Computed values

1. Mo$_3$Si (Pm$\bar{3}$n), diffusion of interstitial Br, p(Br$_2$) = 1 bar, dilute-solution approximation, compound formation neglected: r2SCAN+rVV10 + harmonic transition-state theory on rescaled r2SCAN geometries and vibrations (remark: not checked against measurements; the small cell strains the interstitial, raising its energy; the small cell strains the saddle, raising its energy) log₁₀ of the permeability Φ (atoms m⁻¹ s⁻¹) at 100 °C -119.9, log₁₀ of the permeability Φ (atoms m⁻¹ s⁻¹) at 400 °C -58.9, log₁₀ of the permeability Φ (atoms m⁻¹ s⁻¹) at 800 °C -30.6
2. NbB2 (P6/mmm), O migration by the interstitial mechanism, in the fastest direction, within the (001) plane, under 1 bar of O2, as if the solution stayed dilute and no compound formed: r2SCAN+rVV10 + harmonic transition-state theory on rescaled r2SCAN geometries and vibrations (remark: not checked against measurements; the real crystal is probably full of vacancies, unlike this ideal one) log₁₀ of the permeability Φ (atoms m⁻¹ s⁻¹) at 100 °C -17.4, log₁₀ of the permeability Φ (atoms m⁻¹ s⁻¹) at 400 °C -1.9, log₁₀ of the permeability Φ (atoms m⁻¹ s⁻¹) at 800 °C 5.3
3. W (Pm$\bar{3}$n), diffusion of interstitial Cl, p(Cl$_2$) = 1 bar, dilute-solution approximation, compound formation neglected: r2SCAN + harmonic transition-state theory (remark: not checked against measurements) log₁₀ of the permeability Φ (atoms m⁻¹ s⁻¹) at 100 °C -82.4, log₁₀ of the permeability Φ (atoms m⁻¹ s⁻¹) at 400 °C -37.8, log₁₀ of the permeability Φ (atoms m⁻¹ s⁻¹) at 800 °C -17.1
4. Ti5Si3 (P63/mcm), N migration by the interstitial mechanism, in the fastest direction, along [001], under 1 bar each of NH3 and H2, as if the solution stayed dilute and no compound formed: PBEsol + harmonic transition-state theory on rescaled r2SCAN geometries and vibrations (remark: not checked against measurements; beyond the dilute limit, so only a formal value) log₁₀ of the permeability Φ (atoms m⁻¹ s⁻¹) at 100 °C 21.8, log₁₀ of the permeability Φ (atoms m⁻¹ s⁻¹) at 400 °C 22.3, log₁₀ of the permeability Φ (atoms m⁻¹ s⁻¹) at 800 °C 22.8
5. Ni$_2$Al$_3$ (P$\bar{3}$m1), diffusion of interstitial He, highest value over in-plane directions of (001), 1 bar of He, hypothetical dilute solution without any compound forming: RPBE + harmonic transition-state theory on rescaled r2SCAN geometries and vibrations (remark: not checked against measurements) log₁₀ of the permeability Φ (atoms m⁻¹ s⁻¹) at 100 °C -36.7, log₁₀ of the permeability Φ (atoms m⁻¹ s⁻¹) at 400 °C -12.8, log₁₀ of the permeability Φ (atoms m⁻¹ s⁻¹) at 800 °C -1.7
6. Ti2CN (I41/amd), F migration by the interstitial mechanism, at rest F takes a site of N and pushes that atom out, in the fastest direction, along [001], under 1 bar each of HF and H2, as if the solution stayed dilute and no compound formed: r2SCAN + harmonic transition-state theory (remark: not checked against measurements; the lowest interstitial has a host atom off its site, which may take a high barrier to reach; in the undisturbed crystal it would dissolve less, bind to vacancies much more strongly and perhaps move faster; reaching this path from the most stable site may cost more) log₁₀ of the permeability Φ (atoms m⁻¹ s⁻¹) at 100 °C -62.9, log₁₀ of the permeability Φ (atoms m⁻¹ s⁻¹) at 400 °C -27.1, log₁₀ of the permeability Φ (atoms m⁻¹ s⁻¹) at 800 °C -10.4
7. WC (P$\bar{6}$m2), diffusion of interstitial Cl, stable site: Cl in place of C, C pushed out, fastest path, close to isotropic, 1 bar partial pressure of both HCl and H$_2$, dilute, no compound forming: RPBE + harmonic transition-state theory on rescaled r2SCAN geometries and vibrations (remark: not checked against measurements; the small cell strains the interstitial, raising its energy; the small cell strains the saddle, raising its energy; a lower path may have been missed) log₁₀ of the permeability Φ (atoms m⁻¹ s⁻¹) at 100 °C -174.8, log₁₀ of the permeability Φ (atoms m⁻¹ s⁻¹) at 400 °C -89.2, log₁₀ of the permeability Φ (atoms m⁻¹ s⁻¹) at 800 °C -49.4
8. NbC (Fm$\bar{3}$m), diffusion of interstitial N, p(N$_2$) = 1 bar, dilute-solution approximation, compound formation neglected: r2SCAN+rVV10 + harmonic transition-state theory on rescaled r2SCAN geometries and vibrations (remark: not checked against measurements; the defect's cell may have distorted, which slightly raises its energy; the barrier differs much at the rougher settings that chose the path) log₁₀ of the permeability Φ (atoms m⁻¹ s⁻¹) at 100 °C -43.9, log₁₀ of the permeability Φ (atoms m⁻¹ s⁻¹) at 400 °C -16.2, log₁₀ of the permeability Φ (atoms m⁻¹ s⁻¹) at 800 °C -3.3